When AlFI3/D0_23-ZrAl3(110) (Al-terminated) is calculated with rev-vdW-DF2 (remark: some starts fell apart, so it may be short-lived), the shortest bond from adsorbate F to surface Al is 1.91 Å, the shortest bond from adsorbate I to surface Al is 2.91 Å, the Al-F bond length within the adsorbate is 1.77 Å and the longest Al-I bond length within the adsorbate is 2.59 Å.